Calculated properties

compound  symmetry  case  theory  remark  result
w-aluminum nitride  -  Li interstitial defect, [defect] = 1×10²⁰ cm⁻³, q = +1, ignoring scattering from mobile carriers  HSE06 (partly with r2SCAN force constants) + T-matrix and Boltzmann transport  the same calculation in r2SCAN missed its lab check on dopants that give free carriers; the defect's scattering is probably a little low  average phonon-defect relaxation rate 1/τ at 2 THz, force-constant change only 0.095 ns⁻¹; average phonon-defect relaxation rate 1/τ at 3 THz, force-constant change only 0.50 ns⁻¹; average phonon-defect relaxation rate 1/τ at 4 THz, force-constant change only 1.6 ns⁻¹; average phonon-defect relaxation rate 1/τ at 6 THz, force-constant change only 10 ns⁻¹; average phonon-defect relaxation rate 1/τ at 8 THz, force-constant change only 62 ns⁻¹; average phonon-defect relaxation rate 1/τ at 12 THz, force-constant change only 60 ns⁻¹
3C-silicon carbide  F-43m, No. 216  C-site S, [defect] = 1×10²⁰ cm⁻³, q = +2, ignoring scattering from mobile carriers  r2SCAN + T-matrix and Boltzmann transport  this method missed its lab check on dopants that give free carriers; the defect's scattering is probably a little low  average phonon-defect relaxation rate 1/τ at 2 THz, force-constant change only 0.026 ns⁻¹; average phonon-defect relaxation rate 1/τ at 3 THz, force-constant change only 0.16 ns⁻¹; average phonon-defect relaxation rate 1/τ at 4 THz, force-constant change only 0.66 ns⁻¹; average phonon-defect relaxation rate 1/τ at 6 THz, force-constant change only 6.0 ns⁻¹; average phonon-defect relaxation rate 1/τ at 8 THz, force-constant change only 59 ns⁻¹; average phonon-defect relaxation rate 1/τ at 12 THz, force-constant change only 51 ns⁻¹
α-alumina  R-3c, No. 167  O-site C, 1 × 10²⁰ cm⁻³ defects in the -1 charge state, 1 unpaired electron each, excluding scattering by free carriers  r2SCAN + T-matrix and Boltzmann transport  this method missed its lab check on dopants that give free carriers; the defect's scattering is probably a little low; leaves out scattering by the defect's spin or reorientation  average phonon-defect relaxation rate 1/τ at 2 THz, force-constant change only 0.11 ns⁻¹; average phonon-defect relaxation rate 1/τ at 3 THz, force-constant change only 0.56 ns⁻¹; average phonon-defect relaxation rate 1/τ at 4 THz, force-constant change only 1.9 ns⁻¹; average phonon-defect relaxation rate 1/τ at 6 THz, force-constant change only 23 ns⁻¹; average phonon-defect relaxation rate 1/τ at 8 THz, force-constant change only 72 ns⁻¹; average phonon-defect relaxation rate 1/τ at 12 THz, force-constant change only 97 ns⁻¹
diamond cubic Si  Fd-3m  interstitial C, charge +1, 1 unpaired electron, no free-carrier scattering, 1e20 defects/cm³  PBEsol (partly with r2SCAN force constants) + T-matrix and Boltzmann transport  the same calculation in r2SCAN missed its lab check on dopants that give free carriers; leaves out scattering by the defect's spin or reorientation; from a small supercell, whose images affect the defect strongly  average phonon-defect relaxation rate 1/τ at 1 THz, force-constant change only 0.69 ns⁻¹; average phonon-defect relaxation rate 1/τ at 1.5 THz, force-constant change only 6.0 ns⁻¹; average phonon-defect relaxation rate 1/τ at 2 THz, force-constant change only 77 ns⁻¹; average phonon-defect relaxation rate 1/τ at 3 THz, force-constant change only 140 ns⁻¹; average phonon-defect relaxation rate 1/τ at 4 THz, force-constant change only 88 ns⁻¹; average phonon-defect relaxation rate 1/τ at 6 THz, force-constant change only 96 ns⁻¹